HSE06 ΔSCF on r2SCAN geometries gives N on O's site next to interstitial H in Cu2O (space group Pn-3m) (charge 0, atom: Cu with 1 N at 1.87 Å and 1 O at 1.88 Å, 1.9 Å from the defect) (remark: such values missed their lab check, which had only other elements) a binding-energy shift of the Cu 2p photoemission peak from its position in the defect-free material of 0.13 eV.